SrAu2BiF8 (P-1) / SevenNet-l3i5 (machine-learned potential) / lowest optical-branch frequency at the BZ center (negative for an imaginary mode) 27.11 cm^-1
BeZn6Se7 (R3m, No. 160) / r2SCAN / C13 38.33 GPa / C33 128.9 GPa / C44 27.97 GPa / Poisson's ratio (Voigt–Reuss–Hill average) 0.295 / polycrystalline longitudinal sound velocity 4.602 km s⁻¹ / transverse wave speed c_T in a polycrystalline solid 2.481 km s⁻¹
Fe2MnNi5 (Pmmm, No. 47) / SevenNet-0 (machine-learned potential) / ΔE_f 0.01 eV per atom
C6H16I2N2Pd (C2/c, No. 15), pressure: 3 GPa / HSE06 / effective mass of electrons 1.02 mₑ
Nb2Ga3 (Cmcm) / PBEsol+DMFT / largest local d moment surviving at long times in the paramagnet 0.134 μ_B / largest instantaneous d-electron local moment 1.770 μ_B / mass enhancement factor 1.133
Ti2CrCoPt2Al2 (P-4m2, No. 115) / PBEsol / average volume per atom 13.6 Å³ per atom
ordered Ba0.5Ca0.5F (R-3m, No. 166) / PBEsol / average volume per atom 25.5 Å³ per atom
BaPb2Te3 (P-3m1, No. 164), -1% (0001) biaxial strain / AM05 / theoretical minimum direct band gap 1.269 eV
CaY2ZrO6 (R3, No. 146), sheared by +6.75% between the [0001] and [11-20] axes / LAK / theoretical minimum direct band gap 5.297 eV
In3ScO6 (R-3, No. 148), sheared by +5.4% between the [11-20] and [0001] axes / r2SCAN / average distance from each atom to its closest neighbor 2.109 angstrom / min. In–1NN distance 2.118 angstrom / first-shell In bond distance (max.) 2.297 angstrom
HfTiAu8Zn6 (Cmmm) / PBEsol / electronic density of states near the Fermi level (within about 0.4 eV) 0.446 states/eV per atom
SrCuCl4 (I4/mcm, No. 140) / r2SCAN / net spin moment 0.17 Bohr magnetons per atom